DFT results

At the harmonic transition-state theory on rev-vdW-DF2 level, the reaction Ir(MeCp)(cod)* → Ir(cyclo[C(CH2)CHCHCHCH])(cod)* + H* on Ir(211) precovered with 7.7 CO per nm² (1.82 nm² cell, cod: 1,5-cyclooctadiene) (remark: this method missed its lab check on clean surfaces' barriers; may be too fast, as any rise to the separated fragments isn't counted) shows a log10 kf(200 °C) in s⁻¹ of 7.9, a log10 kf(300 °C) in s⁻¹ of 8.8 and a log10 kf(400 °C) in s⁻¹ of 9.4. According to harmonic transition-state theory on r2SCAN+rVV10//rev-vdW-DF2, the reaction cyclo[C(CH2CH3)(SiCl3)CHCHCHCH]* → cyclo[C(CH2CH3)(SiCl2)CHCHCHCH]* + Cl* on Ni/Si-terminated NiSi(010) (axes b < a < c) (remark: the same calculation in rev-vdW-DF2 missed its lab check on barriers) has a log10 kf(200 °C) in s⁻¹ of -3.0, a log10 kf(300 °C) in s⁻¹ of -0.2, a log10 kf(400 °C) in s⁻¹ of 1.8, a 300 °C reverse rate constant per site at unit coverages, log10(k/s⁻¹) of -12.0 and a log10 of the reactive sticking probability at 300 °C of 0.0. At the harmonic transition-state theory on rev-vdW-DF2 level, the reaction Ir(CH2CHCH)* → Ir* + CH2CHCH* on Al/Ir-terminated IrAl(110) precovered with 5.9 Al(CH3) per nm² (1.02 nm² cell) (remark: this method missed its lab check on clean surfaces' barriers; the layer rearranges into a higher form than its reference, and a lower one may exist; an adsorbed state may be short-lived; the saddle is mainly another motion than the bond's breaking) shows a log10 kf(200 °C) in s⁻¹ of -7.0, a log10 kf(300 °C) in s⁻¹ of -3.4 and a log10 kf(400 °C) in s⁻¹ of -0.8. At the harmonic transition-state theory on rev-vdW-DF2 level, the dissociation of adsorbed CH3CH2OH into adsorbed CH2CH2OH and H on F-precovered Ru(0001) (11.8 F atoms per nm²) (supercell area of 1.02 nm²) (remark: this method missed its lab check on clean surfaces' barriers; the barrier may be too high, as the path starts above the reactants' lowest state) shows a log10 kf(200 °C) in s⁻¹ of -4.9, a log10 kf(300 °C) in s⁻¹ of -2.0, a log10 kf(400 °C) in s⁻¹ of 0.0 and a 300 °C reverse rate constant per site at unit coverages, log10(k/s⁻¹) of 11.1. At the harmonic transition-state theory on rev-vdW-DF2 level, the loss of one F atom from adsorbed MoF5 to the Mo(110) surface, leaving MoF4* and F*, at a fluorine precoverage of 10.7 atoms per nm² (supercell area of 1.12 nm²) (remark: this method missed its lab check on clean surfaces' barriers; the layer rearranges into a higher form than its reference, and a lower one may exist; an adsorbed state may be short-lived; it may split as it lands; the layer has a lower arrangement that the search missed; may be too fast, as any rise to the separated fragments isn't counted) shows a log10 kf(200 °C) in s⁻¹ of 10.0, a log10 kf(300 °C) in s⁻¹ of 10.4 and a log10 kf(400 °C) in s⁻¹ of 10.7. At the harmonic transition-state theory on RPBE//rev-vdW-DF2 level, the reaction Rh(C2H4)2(acac)* → Rh(C2H4)2* + acac* on Rh(211) precovered with 11.2 B per nm² (1.78 nm² cell, acac: acetylacetonate) (remark: may be too fast, as any rise to the separated fragments isn't counted) shows a log10 kf(200 °C) in s⁻¹ of 10.5, a log10 kf(300 °C) in s⁻¹ of 11.0, a log10 kf(400 °C) in s⁻¹ of 11.3 and a log10 of the reactive sticking probability at 300 °C of -10.4. According to harmonic transition-state theory on optB88-vdW//rev-vdW-DF2, the reaction Al(C2H5)2(Cp)* → Al(C2H5)2* + (Cp)* on Al-terminated D023-ZrAl3(110) (remark: the same calculation in rev-vdW-DF2 missed its lab check on barriers; a reactant or product has no intact minimum) has a log10 kf(200 °C) in s⁻¹ of 9.1, a log10 kf(300 °C) in s⁻¹ of 9.9, a log10 kf(400 °C) in s⁻¹ of 10.4 and a log10 of the reactive sticking probability at 300 °C of 0.0. According to harmonic transition-state theory on rev-vdW-DF2, the reaction Al(CH3CH(CH2)CH3)(iPr-amd)* → Al(CH3CH(CH2)CH3)* + iPr-amd* on Al-terminated NiAl(100) (iPr-amd: N,N'-diisopropylacetamidinate) (remark: this method missed its lab check on barriers; DFT didn't follow the whole path) has a log10 kf(200 °C) in s⁻¹ of 3.5, a log10 kf(300 °C) in s⁻¹ of 5.2, a log10 kf(400 °C) in s⁻¹ of 6.4 and a 300 °C reverse rate constant per site at unit coverages, log10(k/s⁻¹) of -0.5. According to harmonic transition-state theory on optB88-vdW//rev-vdW-DF2, CHC(C)CHCHC* → CHCCHCHC* + C* on Al-terminated Ni2Al3(10-11) (remark: the same calculation in rev-vdW-DF2 missed its lab check on barriers) has a log10 kf(200 °C) in s⁻¹ of 1.8, a log10 kf(300 °C) in s⁻¹ of 3.7, a log10 kf(400 °C) in s⁻¹ of 5.1 and a 300 °C reverse rate constant per site at unit coverages, log10(k/s⁻¹) of -4.1. At the harmonic transition-state theory on rev-vdW-DF2 level, the reaction Ru(acac)3* → Ru(acac)2* + acac* on Al/Ru-terminated RuAl(110) (acac: acetylacetonate) (remark: this method missed its lab check on barriers) shows a log10 kf(200 °C) in s⁻¹ of 8.3, a log10 kf(300 °C) in s⁻¹ of 9.0, a log10 kf(400 °C) in s⁻¹ of 9.5, a 300 °C reverse rate constant per site at unit coverages, log10(k/s⁻¹) of 1.0 and a log10 of the reactive sticking probability at 300 °C of 0.0. At the harmonic transition-state theory on optB88-vdW//rev-vdW-DF2 level, *NH3 + *Br → *NH2 + *HBr on ScSi(010) (Sc/Si-terminated, cell axes c < a < b) (remark: the same calculation in rev-vdW-DF2 missed its lab check on barriers; a lower minimum lies just before the saddle) shows a log10 of the forward rate coefficient in s⁻¹ per surface site at 200 °C, for unit coverages of the reactants of -12.9, a log10 of the forward rate coefficient in s⁻¹ per surface site at 300 °C, for unit coverages of the reactants of -8.5 and a log10 of the forward rate coefficient in s⁻¹ per surface site at 400 °C, for unit coverages of the reactants of -5.4. According to harmonic transition-state theory on r2SCAN+rVV10//rev-vdW-DF2, the bimolecular surface step Co(tmeda)(C2H5)Cl* + H* → Co(tmeda)Cl* + C2H6* on Co(0001) (tmeda: tetramethylethylenediamine) (remark: the same calculation in rev-vdW-DF2 missed its lab check on barriers; its magnetic state may differ from rev-vdW-DF2's; the barrier may be far too high, as the path may not begin at the reactant's lowest pose; further bonds break past the saddle) has a log10 of the forward rate coefficient in s⁻¹ per surface site at 200 °C, for unit coverages of the reactants of -4.0, a log10 of the forward rate coefficient in s⁻¹ per surface site at 300 °C, for unit coverages of the reactants of -1.2 and a log10 of the forward rate coefficient in s⁻¹ per surface site at 400 °C, for unit coverages of the reactants of 0.8. According to harmonic transition-state theory on optB88-vdW//rev-vdW-DF2, the reaction Pt(CH3)2(CO)2* → Pt(CH3)2(CO)* + CO* on Si-terminated PtSi(011) (axes b < a < c) precovered with 5.7 I per nm² (supercell area of 1.58 nm²) (remark: the same calculation in rev-vdW-DF2 missed its lab check on clean surfaces' barriers; the surface itself rearranges; the barrier may be too high, as the path starts above the reactants' lowest state; no saddle was found on the path; may be too fast, as any rise to the separated fragments isn't counted) has a log10 kf(200 °C) in s⁻¹ of 4.8, a log10 kf(300 °C) in s⁻¹ of 6.6 and a log10 kf(400 °C) in s⁻¹ of 7.9. At the harmonic transition-state theory on rev-vdW-DF2 level, the reaction SiH2Cl2* → SiHCl2* + H* on Si-terminated Mo3Si(110) precovered with 3.0 CO per nm² (1.35 nm² cell) (remark: this method missed its lab check on clean surfaces' barriers; an adsorbed state may be short-lived; it may split as it lands) shows a log10 kf(200 °C) in s⁻¹ of 11.8, a log10 kf(300 °C) in s⁻¹ of 12.1 and a log10 kf(400 °C) in s⁻¹ of 12.3. At the harmonic transition-state theory on r2SCAN+rVV10//rev-vdW-DF2 level, the reaction TiCpCl3* → Ti(cyclo[CCHCHCHCH])Cl3* + H* on Al-terminated Al3Ti(110) precovered with 5.0 C2H5 per nm² (supercell area of 1.4 nm²) (remark: the same calculation in rev-vdW-DF2 missed its lab check on clean surfaces' barriers; the layer rearranges into a higher form than its reference, and a lower one may exist; may be too fast, as any rise to the separated fragments isn't counted) shows a log10 kf(200 °C) in s⁻¹ of -10.6, a log10 kf(300 °C) in s⁻¹ of -6.6, a log10 kf(400 °C) in s⁻¹ of -3.8 and a decadic logarithm of the reactive sticking coefficient at 300 °C in the absence of blocking by the layer of -19.9. At the harmonic transition-state theory on r2SCAN+rVV10//rev-vdW-DF2 level, the reaction CN* → C* + N* on Al/Cu-terminated θ-CuAl2(101) (remark: the same calculation in rev-vdW-DF2 missed its lab check on barriers; the saddle has no imaginary mode on a rigid slab; the surface itself rearranges) shows a log10 kf(200 °C) in s⁻¹ of -5.7, a log10 kf(300 °C) in s⁻¹ of -2.5 and a log10 kf(400 °C) in s⁻¹ of -0.3.